Calculated properties

When titanium iron nitride (Ti5FeN6) [C2/m, no. 12] is calculated with MACE-MPA-0 (machine-learned potential) (remark: not the ground state), the E_form is -1.46 eV atom⁻¹.
When barium calcium gold arsenide (BaCaAu2As2) [P-3m1, no. 164] is calculated with PBEsol, the E_form is -0.92 eV atom⁻¹.
When beryllium zinc tin arsenide (BeZnSn2As4) [I-4, no. 82] is calculated with HSE06, the E_form is -0.26 eV atom⁻¹.
We ran SevenNet-0 (machine-learned potential) on intermetallic Co2CuAg3Al4 [Amm2, no. 38] and found that its E_form is 0.14 eV atom⁻¹.
When Sc3HfC2S2 [P3m1, no. 156] is calculated with PET-OMat-S (machine-learned potential), the E_form is -1.37 eV atom⁻¹.
When MgZrZn2 [P4/mmm] is calculated with r2SCAN, the E_form is -0.22 eV atom⁻¹.
We ran MACE-MPA-0 (machine-learned potential) on intermetallic Ru2Pt3 [R-3m, no. 166] and found that its E_form is -0.02 eV atom⁻¹.
We ran PBEsol on CdHg3S2Se2 [Amm2, no. 38] and found that its E_form is -0.31 eV atom⁻¹.
When Au3In3S3TeSe2 [Cm, no. 8] is calculated with r2SCAN (remark: doubtful: this method may have relaxed the cell to another structure than the given one), the E_form is -0.32 eV atom⁻¹.
When Sc5SiSe4S [C2/m, no. 12] is calculated with MACE-MPA-0 (machine-learned potential), the E_form is -1.56 eV atom⁻¹.
When MgNi6Ge6 [P6/mmm] is calculated with r2SCAN, the E_form is -0.21 eV atom⁻¹.
We ran PET-OMat-S (machine-learned potential) on hafnium chromium nitride (Hf2CrN3) [Immm, no. 71] and found that its E_form is -1.33 eV atom⁻¹.
We ran PET-MAD-S 1.6 (machine-learned potential) on titanium molybdenum nitride (Ti4MoN4) [I4/m, no. 87] and found that its E_form is -1.68 eV atom⁻¹.
When a 2D sheet of In4Se3S is calculated with rSCAN (remark: doubtful: it includes the strain energy of another functional's geometry), the E_form is -0.67 eV atom⁻¹.
When intermetallic Mg8La [I4/mmm, no. 139] is calculated with HSE06 (remark: doubtful: it includes the strain energy of another functional's geometry), the E_form is -0.06 eV atom⁻¹.
When scandium silver oxide (ScAg2O4) [I41/a, no. 88] is calculated with PBEsol, the E_form is -1.33 eV atom⁻¹.
When Zr3Fe [P4/mmm] is calculated with r2SCAN (remark: doubtful: it includes the strain energy of another functional's geometry), the E_form is 0.02 eV atom⁻¹.
We ran PBEsol on scandium manganese lead silicide (Sc2Mn2PbSi) [Imma, no. 74] and found that its E_form is -0.30 eV atom⁻¹.
When zirconium carbide (Zr3C) [R-3m, no. 166] is calculated with PET-MAD-S 1.6 (machine-learned potential), the E_form is -0.54 eV atom⁻¹.
We ran HSE06 on Na3LiTi4Ir4Sn4 [P-43m] and found that its E_form is -0.54 eV atom⁻¹.
When Sc4SnGeN [Cmcm] is calculated with LDA (remark: doubtful: it includes the strain energy of another functional's geometry), the E_form is -1.24 eV atom⁻¹.
When intermetallic V4WSn [Cmmm, no. 65] is calculated with r2SCAN, the E_form is 0.09 eV atom⁻¹.
When tantalum niobium nitride (Ta3Nb4N7) [Amm2, no. 38] is calculated with r2SCAN, the E_form is -1.34 eV atom⁻¹.
When indium palladium bismuth antimonide (InPd4Bi2Sb) [Imm2, no. 44] is calculated with N12, the E_form is -0.37 eV atom⁻¹.